First-principles data

- cleavage of the Si–N bond of the silicon nitride cluster model SiF3-N(SiH3)2 by HF in aqueous solution, 2 further explicit waters, etchant at 1 mol/L, associative path: LC-ωPBE-D3(BJ)/SMD//B3LYP-D4 (remark: this method missed its lab check) Gibbs energy of the reactant complex relative to the separated reactants (25 °C) 31.6 kJ/mol, Gibbs energy of the first transition state relative to the separated reactants (Si-F forms and H transfer, 25 °C) 35.1 kJ/mol, Gibbs energy of the first intermediate relative to the separated reactants (adduct, 25 °C) 14.9 kJ/mol, Gibbs energy of the second transition state relative to the separated reactants (2 H transfers, 25 °C) 27.1 kJ/mol, Gibbs energy of the second intermediate relative to the separated reactants (adduct, 25 °C) 3.5 kJ/mol, Gibbs energy of the third transition state relative to the separated reactants (Si-O forms, 25 °C) 17.5 kJ/mol
- N vacancy complexed with added hydrogen near the interface of a Si3N4 film with its Si(001) substrate, 0.3 Å into the amorphous Si3N4 from interface 1: DFT (r2SCAN) (remark: one site in one model; the defect moves or rebonds away from this site; the passivant doesn't stay bonded at the defect; includes a wider rearrangement of the stack; not checked against measurements) binding energy (positive if bound) relative to a free H atom (Fermi level at the VBM of Si) 2.13 eV, binding energy (positive if bound) relative to a free H atom (Fermi level at mid-gap of Si) 1.75 eV
- 4H-silicon carbide (P6_3mc), Ag_i, 4H polytype, charge 0, spin 1/2, about Cs symmetry, nucleus: C with 4 Si at 1.79 to 1.91 Å, 1.79 Å from the atom with the most spin: PBEsol on HSE06 geometries (remark: this charge is never the stable one) isotropic ¹³C hyperfine coupling a 31.3 MHz, axial ¹³C hyperfine coupling b (A∥ = a + 2b) 3.11 MHz, net spin on the atom (in its Voronoi cell) 0.037 electrons
- MnP-type NiSi (011) twin boundary with W in place of Ni, 1.51 solute atoms per nm²: DFT (PBEsol) (remark: not checked against measurements) segregation energy from the same sort of site in bulk NiSi (negative if bound) (most stable site) -0.15 eV
- free-standing (101) slab of polar orthorhombic (Pca21) ZrO2 with 8 cation layers, polar axis c, with 1 × (3 O replaced by 2 N) on each face per 37 Å² cell, faces named by its polarization as cut: LDA on r2SCAN+rVV10 geometries (remark: not checked against measurements; the film left that phase as it relaxed, and what it became depends on the search; the bare film is only metastable) energy change from the bare film (per 3 O replaced by 2 N, taking up NH3 and giving off H2O, negative if favorable) 4.079 eV
- a shorted capacitor of tetragonal (P4mm) PbZr0.5Ti0.5O3 (001) between Ni(001) electrodes, 17 cation planes thick, ending in PbO, ordered alloy, fcc Ni strained to fit the film, single domain, planes counted from the interface that the polarization points away from: r2SCAN+rVV10 (remark: not checked against measurements; an interface reacted) mean cation Bader charge in cation plane 7 1.40 e, mean cation Bader charge in cation plane 8 2.46 e, mean cation Bader charge in cation plane 9 1.40 e, mean cation Bader charge in cation plane 10 2.45 e, mean cation Bader charge in cation plane 11 1.40 e, mean cation Bader charge in cation plane 12 2.46 e
- the reaction SiI3N(CH3)2* → SiI2N(CH3)2* + I* on Si-terminated HfSi(210) (axes b < c < a): RPBE//rev-vdW-DF2 (remark: an adsorbate has partly split; it probably has a faster way to split; further bonds break past the saddle) activation barrier from the adsorbed reactant 0.13 eV
- 0°-aligned (parallel) bilayer of CdBr2 on its sliding path from AbC–AbC to AbC–BcA stacking, sites lettered from the bottom, anions in capitals: r2SCAN+rVV10 lattice constant (fixed at the lone layer's) 3.966 Å
- reaction Al(C2H5)3* → Al(C2H5)2* + C2H5* on Al/Ni-terminated NiAl(110) precovered with 1.2 iPr-dad per nm², 1.64 nm² cell, iPr-dad: 1,4-diisopropyl-1,4-diazabutadiene: harmonic transition-state theory on RPBE//rev-vdW-DF2 (remark: no saddle, and the path may rise further; may be too fast, as any rise to the separated fragments isn't counted; the reactant is unbound in this method, so this means little) log10 of the forward rate constant in s⁻¹ (200 °C) 13.0, log10 of the forward rate constant in s⁻¹ (300 °C) 13.1, log10 of the forward rate constant in s⁻¹ (400 °C) 13.1
- aqueous conversion of [WO2(C2H2O3)(OH)]⁻ (distorted square pyramidal, singlet, ligand bound by 1 alcohol O and 1 carboxyl O) to [WO(C2H2O3)(OH)3]⁻ (octahedral, singlet, ligand bound by 1 alcohol O and 1 carboxyl O), balanced by liquid water; ligand, in any protonation state: glycolate: ωB97M-V/SMD//B3LYP-D4 with no outer waters (remark: not checked against measurements) standard Gibbs energy change at 25 °C 21.5 kJ/mol
- RhCl3* → RhCl2* + Cl* on Si-terminated RhSi(011) (MnP type, b < a < c) with 8.2 I nm⁻² preadsorbed, 1.58 nm² cell: harmonic transition-state theory on RPBE//rev-vdW-DF2 (remark: the saddle has no imaginary mode on a rigid slab; may be too fast, as any rise to the separated fragments isn't counted) log10 of the reaction probability per collision from the gas (300 °C, if the layer doesn't block it) -10.1
- Ta5N6 (P6_3/mcm), La hopping between interstitial positions: DFT (r2SCAN) Bader charge of La (in the lowest state) 1.58 e, magnetic moment of La (in the lowest state) 0 μB, relaxation volume (in the lowest state) 20.8 Å³, shortest La-N distance (in the lowest state) 2.36 Å
- amorphous In-Ga oxide (In:Ga = 1:2), O atom (neighbours Ga at 1.82 Å (which has 4 O), In at 2.21 Å (7 O), In at 2.22 Å (5 O); 2.97 Å from the defect) at an O vacancy (charge 0; the missing O was bonded to 1 In and 2 Ga; nearest metals In at 1.7 Å, Ga at 1.8 Å, Ga at 2.8 Å, Ga at 3.1 Å and In at 3.3 Å), 1 eV broadening, energy scale calibrated to ZnO's measured peak: LAK with a full core hole on r2SCAN geometries (remark: such values missed their lab check; a learned potential made the glass; includes a lasting rearrangement of the glass) peak energy of the O K-edge absorption (5th of 6 peaks) 543.5 eV, peak energy of the O K-edge absorption (6th of 6 peaks) 545.5 eV
- wurtzite AlN doped with 33.3% Y on the cation sites, (0001) film at +3% biaxial strain, one quasi-random Al32Y16N48 cell, uniform polarization reversal through the layered hexagonal structure: HSE06 on r2SCAN+rVV10 geometries calculated band gap (at the transition state) 2.5 eV
- indium gallium oxide (amorphous, 2 In per 1 Ga), O atom (bonded to 3 In and 1 Ga; 2.90 Å from the defect) at interstitial H (charge -1; as H on metal; nearest metals In at 1.9 Å, In at 1.9 Å, Ga at 2.3 Å, In at 3.2 Å and Ga at 3.3 Å): DFT (r2SCAN) (remark: not checked against measurements; a learned potential made the glass; usually not the lowest form at this charge; without the cell's charged background, about 0.2 eV higher per unit of positive charge; with the core hole its sign may differ) initial-state O 1s binding-energy shift (relative to its element's mean in the defect-free film) -0.10 eV, initial-state O 1s binding-energy shift (relative to the same atom without the defect) -0.06 eV
- single HCl on free-standing 1L h-BN (one molecule) with a 13-atom vacancy of the three hexagons about one B, each of the 9 rim atoms bonded to one H, in its physisorption well: r2SCAN+rVV10 largest displacement of an atom of the sheet 0.25 Å, net spin moment 0.00 μB